At the DFT-r2SCAN level, hexagonal Ti2RhPtGa2 (space group P-6m2) shows a density of states N(E) averaged over approximately E_F ± 0.4 eV of 0.582 states/eV per atom.
According to DFT-HSE06, tetragonal Ca2Ni3AlSi4 (space group P-4m2) has a density of states N(E) averaged over approximately E_F ± 0.4 eV of 0.303 states/eV per atom.
According to DFT-PBEsol, a tellurium-on-boron substitution in AlB2-type vanadium diboride (space group P6/mmm) (6.25% Te-doped) has a density of states N(E) averaged over approximately E_F ± 0.4 eV of 0.556 states/eV per atom.
According to DFT-HSE06, a nitrogen-on-carbon substitution (next to 2 Ti and 4 Zr) in tetragonal ZrTi2C3 (space group I4/mmm) (1 out of 15) has a density of states N(E) averaged over approximately E_F ± 0.4 eV of 0.116 states/eV per atom.
At the DFT-PBEsol level, a neutral titanium vacancy (site 2 of 4) in monoclinic Ti3NbC2N2 (space group Pm) (32-site supercell) shows a density of states N(E) averaged over approximately E_F ± 0.4 eV of 0.297 states/eV per atom.
At the DFT-HSE06 level, a copper-on-nickel substitution (next to 9 Ni and 3 Pd) in trigonal Co4Pd3Ni3 (space group P3m1) (16.7% Cu-doped) shows a density of states N(E) averaged over approximately E_F ± 0.4 eV of 0.415 states/eV per atom, a spin polarization P close to the Fermi level of -42.00 %, a total spin magnetic moment of the cell of 22.59 μ_B and a largest single-site spin moment (m_max) of 2.317 μ_B.
According to DFT-r2SCAN, tetragonal ScAl2Si (space group I-4m2) has a density of states N(E) averaged over approximately E_F ± 0.4 eV of 0.334 states/eV per atom.
According to DFT-PBEsol, a germanium-on-gallium substitution (next to 1 Au and 2 Ga) in monoclinic Sc3Au2Ga4 (space group C2/m) (1 out of 16) has a density of states N(E) averaged over approximately E_F ± 0.4 eV of 0.488 states/eV per atom.